DFT results

Task: estimate the DFT-PBEsol result for neutral B_i in MoRu3Ni4 intermetallic (Cm, no. 8) (24-atom supercell, elemental reference states).
Answer: formation enthalpy 0.54 eV

Q: What does DFT-r2SCAN give for TiPd7 intermetallic (I4/mmm, no. 139)?
A: The lattice constant a is 3.902 Å, the cell parameter along the c axis is 15.61 Å, the calculated density is 11.08 g cm⁻³, the mean nearest-neighbor separation is 2.724 Å and the separation of the closest pair of atoms is 2.712 Å.

Task: estimate the DFT-HSE06 result for a neutral Ga vacancy (site 3 of 3) in Ga3Al2N4P (Cm) (30-atom cell).
Answer: theoretical widest band gap in the vicinity of the Fermi level 0.850 eV, theoretical energy of the lowest unoccupied state relative to the highest occupied state 0.850 eV and total magnetic moment per cell 1 μB

Task: estimate the r²SCAN+SOC result for the (110) surface of MgY2Ag (P4/mmm) (10.4 Å film).
Answer: theoretical bandgap 0.00 eV

Q: What does PET-MAD-S 1.6 (machine-learned potential) give for a sheet of Nb2Pt2Se3STe4 (remark: doubtful: the cells may differ in a second way, such as a distortion that only some of them made, so their differences needn't come from the stated change)?
A: The ΔE_mix vs. isostructural 2D NbPtSe2Te2 and 2D NbPtS2Te2 is -2.671 meV per atom.

Q: What does DFT-r2SCAN give for In_Sn (site 5 of 5) in ordered Sn0.3125Ge0.6875 (Pm, no. 6) (1 out of 10)?
A: The substitutional energy is 0.05 eV.

Task: estimate the DFT-PBEsol result for the (11-20) surface of ZrCuSn intermetallic (P6_3mc, no. 186) (6.6 Å slab).
Answer: electronic density of states near the Fermi level (within about 0.2 eV) 0.796 states/eV per atom

Task: estimate the PET-OMat-S (machine-learned potential) result for La_Sr (site 1 of 2) in Sr2CrN3 (strontium chromium nitride) (P-1, no. 2) (1 out of 12).
Answer: substitutional energy -0.76 eV

Task: estimate the optB88-vdW result for a neutral Ga vacancy in Sr6RhGa2 (P31m) (27-atom cell).
Answer: electronic density of states near the Fermi level (within about 0.4 eV) 0.802 states/eV per atom

Q: What does DFT-r2SCAN give for a neutral Al vacancy (next to 8 Al and 2 Rh) in LaRhAl11 (P-1) (26-atom cell)?
A: The average outward displacement of the defect's nearest neighbors is -0.077 Å and the max. displacement of host atoms is 0.215 Å.

Task: estimate the EV93 result for the (11-20) surface of hexagonal Gd2O3 (5.6 Å slab).
Answer: electron affinity (EA) 1.58 eV
Experiment gives Gd2O3 (Ia-3) an electron affinity of 2.5 eV.

Task: estimate the HISS result for the (010) surface of NbVO5 (niobium vanadium oxide) (P2_1/m, no. 11) (9.2 Å slab).
Answer: theoretical bandgap 3.86 eV

Q: What does DFT-PBEsol give for CaScCuSe3 (P21/m)?
A: The softest optical mode frequency at q = 0 (negative if unstable) is 59.55 cm-1.

Task: estimate the DFT-r2SCAN result for neutral V_O in CoCNO2H5Cl2 (C2/c, no. 15) (48-atom supercell, elemental reference states) (remark: doubtful: it includes the strain energy of another functional's geometry).
Answer: formation enthalpy 4.17 eV

Task: estimate the DFT-r2SCAN result for Na2Li2SrP2 (sodium lithium strontium phosphide) (R-3m, no. 166).
Answer: lattice constant a 4.449 Å and cell parameter along the c axis 25.55 Å

Task: estimate the r²SCAN+rVV10 result for a sheet of VSe2 (vanadium selenide) (R3m, no. 160) (2-layer stack).
Answer: net spin moment 0.33 Bohr magnetons per atom

Q: What does r²SCAN+D3(BJ) give for Pt_Ge in chalcopyrite ZnGeP2 (I-42d, no. 122) (1 out of 8)?
A: The substitutional energy is 1.00 eV.

Task: estimate the DFT-PBEsol result for Mn3Al10 intermetallic (P6_3/mmc, no. 194).
Answer: lattice constant a 7.451 Å and cell parameter along the c axis 7.723 Å
Measurements on it find a = 7.543, c = 7.898 Å.

Task: estimate the WC result for PdIn (Pm-3m).
Answer: electronic density of states near the Fermi level (within about 0.4 eV) 0.350 states/eV per atom

Q: What does DFT-HSE06 give for Ga substituting for In (site 3 of 3) in ScIn3Al4N8 (P3m1) (1 in 9)?
A: The theoretical widest band gap in the vicinity of the Fermi level is 2.208 eV and the theoretical energy of the lowest unoccupied state relative to the highest occupied state is 2.208 eV.

Task: estimate the r²SCAN+rVV10 result for neutral Te_i in MnTe2S6 (C2/m, no. 12) (27-atom supercell, elemental reference states).
Answer: formation enthalpy 1.46 eV

Task: estimate the r²SCAN50 result for NaLi5O6 (sodium lithium oxide) (R32, no. 155) (remark: doubtful: the cell and its end members may not have kept one structure).
Answer: formation energy referenced to the P-6m2 phases of LiO and NaO 63.49 meV per atom

Q: What does optB88-vdW give for Ge_Al (next to 6 Al, 2 Pt and 6 Rh) in Rh5PtAl6 intermetallic (C2/m, no. 12) (1 out of 18) (remark: doubtful: it includes the strain energy of another functional's geometry)?
A: The substitutional energy is 2.16 eV.

Q: What does DFT-HSE06 give for YScPt intermetallic (P31m, no. 157)?
A: The electronic density of states near the Fermi level (within about 0.4 eV) is 0.749 states/eV per atom.

Task: estimate the DFT-r2SCAN result for CdLiAgSiS4 (I-4, no. 82).
Answer: median ħω of optical transitions 6.687 eV

Q: What does DFT-r2SCAN give for Ti6NiAl2 intermetallic (P-62m, no. 189)?
A: The electronic density of states near the Fermi level (within about 0.4 eV) is 1.010 states/eV per atom.

Task: estimate the DFT-HSE06 result for neutral Rh_Mg in MgRh2Si (magnesium rhodium silicide) (P4/mmm, no. 123) (32-atom supercell, elemental reference states) (remark: doubtful: it includes the strain energy of another functional's geometry).
Answer: formation enthalpy 1.03 eV

Q: What does EV93 give for Fe2PtNi5 (Pbam)?
A: The net spin moment is 1.22 Bohr magnetons per atom.

Task: estimate the PET-OMat-S (machine-learned potential) result for neutral V_Bi (6-fold site) in a sheet of Bi2Te3 (bismuth telluride) (30-atom cell, Bi-rich growth conditions).
Answer: formation enthalpy 1.89 eV

Q: What does DFT-r2SCAN give for Mn substituting for Li in LiNiSO4F (P-1) (1 in 4) (remark: doubtful: the moment doesn't fit the electron count, so bands are partly filled on this k-mesh)?
A: The total magnetic moment per cell is 5.03 μB and the maximum local spin moment is 4.300 μB.

Q: What does N12-SX give for As substituting for N (site 3 of 3) in Ga4Al2N5P (R3) (1 in 10)?
A: The theoretical widest band gap in the vicinity of the Fermi level is 1.793 eV and the theoretical energy of the lowest unoccupied state relative to the highest occupied state is 1.793 eV.

Task: estimate the DFT-r2SCAN result for the (010) surface of TaCo6Al5 (Cmmm) (12.2 Å film).
Answer: electronic density of states near the Fermi level (within about 0.2 eV) 0.431 states/eV per atom, electron spin polarization in an energy window around EF 42.25 % and maximum local spin moment 1.159 μB